{"formula": "H2SO4 attack on a Ga(OH)2(H2O)-AsH2 cluster representing GaAs with Ga–As bond rupture in aqueous medium", "case": "3 further explicit waters, etchant at 1 mol/L, its parts already together, a path on which the metal first binds the new group", "xc": "PBE0-D3(BJ)/SMD//B3LYP-D4", "remark": "this method missed its lab check; the change with temperature is unreliable; the metal has fewer neighbors than in many solids, so may react far more easily than its film; the metal may hold too few waters; ωB97M-V's barriers on metals are below measured ones", "log10 of the Eyring rate per bond in s⁻¹ (80 °C, 1 mol/L of preassociated etchant)": 3.1, "log10 of the Eyring rate per bond in s⁻¹ (160 °C, 1 mol/L of preassociated etchant)": 4.8}
{"formula": "Ge-Si hydrolysis aided by H2NCH2CH2NH2 (aqueous, SiGe modeled as the cluster GeH2(SiH3)-SiH3)", "case": "3 further explicit waters, etchant at 1 mol/L, direct path with no adduct", "xc": "LC-ωPBE-D3(BJ)/SMD//B3LYP-D4", "remark": "this method missed its lab check; the change with temperature is unreliable; rough, as its top isn't a saddle; ωB97M-V's barriers for Ge and SiGe are far above those from measured etch rates", "log10 of the Eyring rate per bond in s⁻¹ (80 °C, 1 mol/L of etchant)": -10.9}